Calculated properties

monoclinic WMo₂VO₈ (space group P2/m, monoclinic) by DFT (r2SCAN) -> volume 10.7 Å³ per atom
tetragonal Ba₂HfGeO₆ (space group P4/mmm, tetragonal), +2% uniaxial deformation along [100] by DFT-PBEsol -> lattice constant c 7.871 Å, density 7.757 g/cm³, mean distance to the nearest neighbour 2.132 Å, shortest distance from O to its first shell of neighbours 1.847 Å, longest distance from O to its first shell of neighbours 2.081 Å, mean transverse strain -0.443 %
VGaGe (space group P3112) by PET-OMat-S (machine-learned potential) -> shear modulus (Hill average) 74.12 GPa, Young's modulus (Hill average) 186.0 GPa, elastic constant C11 223.1 GPa, elastic constant C12 44.00 GPa, elastic constant C13 80.17 GPa, elastic constant C33 306.7 GPa
cubic Rb₂LiCdF₆ (space group Fm-3m, cubic), ε_biax = -0.5% in the (001) plane by DFT (r2SCAN) -> calculated band gap 0.00 eV